Computed values

According to r2SCAN with HSE06 band edges, a film of crystalline NbVN2 on ZrO2, interfacial oxygen 4.5 nm⁻² (remark: a learned potential made the glass; doubtful) has a Schottky barrier to the valence band of 3.243 eV. According to r2SCAN with hybrid band edges, the 4H-SiC/Tm0.9Hf0.1O1.55 interface (remark: a learned potential made the glass; 4f levels left out) has a valence band offset of the semiconductor with respect to the insulator of 2.547 eV. According to r2SCAN with HSE06 band edges, largely disordered NbNi on amorphous ZrO2 with 2 O/nm² between them (remark: a learned potential made the glass; doubtful) has a Schottky barrier to the valence band of 3.976 eV. At the r2SCAN with hybrid band edges level, the 4H-SiC/Sc0.9B0.1O1.5 interface (remark: a learned potential made the glass) shows a valence band offset of the semiconductor with respect to the insulator of 2.299 eV. According to r2SCAN with HSE06 band edges, Ru3Bi on amorphous SiO2 (remark: a learned potential made the glass; doubtful) has a Schottky barrier to the valence band of 5.207 eV. At the r2SCAN with HSE06 band edges level, a film of crystalline Ti3TaN4 on HfO2, interfacial oxygen 2 nm⁻² (remark: a learned potential made the glass; doubtful) shows a Schottky barrier to the valence band of 3.905 eV. According to r2SCAN with hybrid band edges, the 4H-SiC/Si0.8Nd0.2O1.9 interface (remark: a learned potential made the glass; 4f levels left out) has a valence band offset of the semiconductor with respect to the insulator of 2.368 eV. According to r2SCAN with HSE06 band edges, NbSb on amorphous HfO2 (remark: a learned potential made the glass; doubtful) has a Schottky barrier to the valence band of 3.561 eV.